Formula; Space group; Method; Result
Mg4PtAu3Ga2; C2, #5; r2SCAN; "average nearest-neighbor distance around Pt (CN = 10) 2.758 Å; average nearest-neighbor distance around Au (CN = 10) 2.808 Å"
Pd3PtGe4; Pm, #6; r2SCAN; "average nearest-neighbor distance around Pt (CN = 10) 2.742 Å; average nearest-neighbor distance around Pd (CN = 10) 2.743 Å"
PdPt3Ge4; Pm, #6; r2SCAN; "average nearest-neighbor distance around Pt (CN = 10) 2.748 Å; average nearest-neighbor distance around Pd (CN = 10) 2.748 Å"